compound	space group	functional	result	measured
triclinic C₈H₆F₃IO₆S	P1̄, #2	r2SCAN+rVV10	field gradient Vzz (S) -1.35 ×10²¹ V/m²; field gradient's asymmetry (S) 0.99; quadrupole coupling size (S) 2.26 MHz; highest NQR line (S) 1.30 MHz; field gradient Vzz (I) -139 ×10²¹ V/m²; field gradient's asymmetry (I) 0.70	-
Bi4Ir2O11	P-1	r2SCAN	gap slope with pressure 4.8 meV/GPa; calculated gap slope with log volume -0.48 eV; calculated least direct gap slope with log volume -0.20 eV; log moment slope with log volume 1.93; hydrostatic bulk modulus 99.6 GPa	-
triclinic C₉H₉BrN₂O₄	P1̄, #2	r2SCAN+rVV10	bulk over shear modulus 3.88; longitudinal sound speed 3.14 km/s; transverse sound speed 1.38 km/s; mean sound speed 1.55 km/s; Debye temperature 213 K; minimum lattice thermal conductivity 0.69 W/(m K)	-
tetragonal MoPd₅Au₂	I4/mmm, #139	r2SCAN	electrons per atom (filled shells, Mo 4d) 5.0; band centre from the Fermi level (filled shells, Mo 4d) -2.99 eV; electrons per atom (filled shells, Pd 4d) 9.3; band centre from the Fermi level (filled shells, Pd 4d) -3.07 eV; electrons per atom (filled shells, Au 5d) 9.7; band centre from the Fermi level (filled shells, Au 5d) -4.18 eV	-
orthorhombic BaIn₄Ga	Cmcm, #63	r2SCAN	nearest neighbours (In–Ga) 2.80 Å; nearest neighbours (In–In) 2.97 Å; nearest neighbours (Ba–In) 3.41 Å	-
rhombohedral CuAlP₂S₆	R3, #146	r2SCAN+rVV10	mean electron effective mass 0.36 m_e	-
tetragonal La₂Ni₃GaSn₄	P4̄m2, #115	r2SCAN	volume 21.0 Å³/atom	-
La3Pd2Au	R-3c	r2SCAN	resistivity times mean free path along worst axis 29.5 ×10⁻¹⁶ Ω m²	-
monoclinic Y₃CuAl₃	C2/m, #12	r2SCAN	states at the Fermi level per eV per atom of its element (Y 4d) 0.90; states at the Fermi level per eV per atom of its element (Cu 3d) 0.12; states at the Fermi level per eV per atom of its element (Al 3p) 0.42	-
tetragonal MnCu₅Au₂	I4/mmm, #139	r2SCAN	formation energy -0.02 eV/atom	-
Y8PtTe4S3	R-3m	r2SCAN+rVV10	states at the Fermi level per eV per atom of its element (Y 4d) 0.61; states at the Fermi level per eV per atom of its element (Pt 5d) 0.061; states at the Fermi level per eV per atom of its element (Te 5s) 0.006; states at the Fermi level per eV per atom of its element (Te 5p) 0.079; states at the Fermi level per eV per atom of its element (S 3p) 0.038	-
antiperovskite Mn₃InN	Pm3̄m, #221	r2SCAN	net magnetic moment 0.70 μB/atom	saturation moment per atom 0.618 μB (perovskite, ferromagnetic, per Mn atom)
orthorhombic Rb₂NaTiF₆	Immm, #71	r2SCAN+U	other spins edge below the valence band top 4.55 eV; other spins edge above the conduction band bottom 0.62 eV	-
orthorhombic Y₃MgRhPt₂Zn₂	Amm2, #38	r2SCAN	field gradient Vzz (Mg) -0.96 ×10²¹ V/m²; field gradient's asymmetry (Mg) 0.35; quadrupole coupling size (Mg) 4.64 MHz; highest NQR line (Mg) 1.36 MHz; field gradient Vzz (Rh) -9.34 ×10²¹ V/m²; field gradient's asymmetry (Rh) 0.82	-
Ba2ZnGa7	P-4m2	r2SCAN	resistivity times mean free path along worst axis 44.0 ×10⁻¹⁶ Ω m²	-
gallosilicate sodalite Na₄Ga₃Si₃O₁₂Cl	-	r2SCAN	mean Bader charge (Na) 0.89 e; mean Bader charge (Ga) 2.00 e; mean Bader charge (Si) 3.32 e; mean Bader charge (O) -1.56 e; mean Bader charge (Cl) -0.87 e	-
tetragonal Ba₂Sc₂Bi₂P	I4/mmm, #139	r2SCAN+rVV10	electrons per atom (filled shells, Bi 6p) 4.5; band centre from the Fermi level (filled shells, Bi 6p) -2.62 eV; electrons per atom (filled shells, P 3p) 4.3; band centre from the Fermi level (filled shells, P 3p) -3.63 eV	-
hexagonal Hf₄AlC₃	P6₃/mmc, #194	r2SCAN	states at the Fermi level per eV per atom of its element (Hf 5d) 0.24; states at the Fermi level per eV per atom of its element (Al 3p) 0.14; states at the Fermi level per eV per atom of its element (C 2p) 0.031	-
monoclinic La₂Ti₂SiO₉	C2/m, #12	GW (G0W0@r2SCAN)	calculated least direct gap 4.77 eV; quasiparticle weight at valence top 0.75; quasiparticle weight at conduction bottom 0.75; calculated band gap with spin-orbit coupling 4.77 eV; calculated least direct gap with spin-orbit coupling 4.77 eV	-
BaAl2S4	P4/nbm	r2SCAN+rVV10	mean electron effective mass 0.70 m_e	-
Y2IrSe	R-3m	r2SCAN	interband ε2 (0.5 eV) 8.6; interband ε2 (0.75 eV) 11; interband ε2 (1 eV) 8.3; interband ε2 (1.25 eV) 3.7; interband ε2 (1.5 eV) 11; interband ε2 (2 eV) 14	-
Ca2PbSnCl8	P2/m	r2SCAN+rVV10	electron mass (along b) 0.36 m_e; electron mass (at 11° from c) 0.94 m_e; electron mass (at 11° from the normal to the bc plane) 6.0 m_e	-
monoclinic KSrTiBr₆	Cc, #9	HSE06	sizes of the largest moments within atomic spheres (Ti) 0.87 μB	-
SrLaAuTe3	Pnma	r2SCAN + SOC	valence spin splitting 0.00 meV; valence spin splitting coefficient α 0.00 eV Å; conduction spin splitting 0.00 meV; conduction spin splitting coefficient α 0.00 eV Å	-